DFT results

At the DFT-r2SCAN level, the (100) PtNiGeSi surface (Pmn21) (3.5 Å thick layer) (remark: doubtful: it includes the strain energy of another functional's geometry) shows an E_surf of 1.20 J/m².

At the DFT-PBEsol level, the (110) potassium fluoride surface (Fm-3m) (5.6 Å thick layer) shows an E_surf of 0.45 J/m².

At the DFT-PBEsol level, the (10-10) Mg2SnS3 surface (P-3m1) (16.4 Å thick layer) shows an E_surf of 0.78 J/m².

According to DFT-r2SCAN, the (100) W2MoGe2Si4 surface (Fmm2) (6.9 Å thick layer) has an E_surf of 2.18 J/m².

At the r²SCAN+SOC level, the (11-20) WSiC2 surface (P63mc) (6.2 Å thick layer) (remark: doubtful: it includes the strain energy of another functional's geometry) shows an E_surf of 2.04 J/m².

According to DFT-PBEsol, the (11-20) TiWCP surface (R3m) (7.8 Å thick layer) has an E_surf of 2.39 J/m².

According to PET-MAD-S 1.6 (machine-learned potential), the (11-20) surface of InGaSb2 (P3m1) (8.9 Å film) has an E_surf of 0.43 J/m².

At the MACE-MPA-0 (machine-learned potential) level, the (100) LiCoAs surface (P4/nmm) (7.5 Å thick layer) shows an E_surf of 1.06 J/m².

At the PET-OMat-S (machine-learned potential) level, the (110) Heusler LiAg2Sn surface (9.3 Å thick layer) shows an E_surf of 0.55 J/m².

According to DFT-PBEsol, the (11-20) Al2PSb surface (R3m) (10.3 Å thick layer) has an E_surf of 0.64 J/m².

According to PBE+D4, the (11-20) InAlN2 surface (P3m1) (9.9 Å thick layer) (remark: doubtful: it includes the strain energy of another functional's geometry) has an E_surf of 1.62 J/m².

At the PET-MAD-S 1.6 (machine-learned potential) level, the (11-20) ScTlSe2 surface (R-3m) (7.8 Å thick layer) shows an E_surf of 0.54 J/m².

According to PET-OMat-S (machine-learned potential), the (100) Co2NiSi6 surface (Immm) (7.5 Å thick layer) has an E_surf of 1.54 J/m².

At the PET-MAD-S 1.6+D3(BJ) (machine-learned potential) level, a (001) slab of villiaumite (sodium fluoride) (6.9 Å thick layer) shows an E_surf of 0.53 J/m².

According to DFT-PBE, the (100) Sr2ZrTiO6 surface (I4/m) (8.4 Å thick layer) (remark: doubtful: it includes the strain energy of another functional's geometry) has an E_surf of 1.02 J/m².

According to MACE-MPA-0 (machine-learned potential), the (11-20) surface of CdInAlO4 (R3m) (5.0 Å film) has an E_surf of 0.91 J/m².

At the DFT-r2SCAN level, the (100) protactinium diantimonide surface (P4/nmm) (10.7 Å thick layer) shows an E_surf of 1.07 J/m².

At the DFT-PBEsol level, the (100) surface of Ga3AsSb2 (I-4m2) (4.2 Å film) shows an E_surf of 0.49 J/m².

According to EAM (force field), the (001) HfGa2-type TiAl2 surface (18.1 Å thick layer) has an E_surf of 1.09 J/m².

According to DFT-PBEsol, the (001) rock-salt yttrium antimonide surface (Fm-3m) (15.3 Å thick layer) has an E_surf of 0.64 J/m².

At the DFT-r2SCAN level, the (10-10) WZ aluminum arsenide surface (3.5 Å thick layer) shows an E_surf of 0.62 J/m².

At the DFT-PBEsol level, the (0001) hexagonal close-packed ruthenium metal surface (4.2 Å thick layer) shows an E_surf of 2.92 J/m².

At the PET-OMat-S (machine-learned potential) level, the (010) In2Ga2AlP5 surface (Cm) (7.9 Å thick layer) shows an E_surf of 0.67 J/m².

According to DFT-PBEsol, the (11-20) In3Ga2P4As surface (R3m) (8.2 Å thick layer) (remark: doubtful: it includes the strain energy of another functional's geometry) has an E_surf of 0.64 J/m².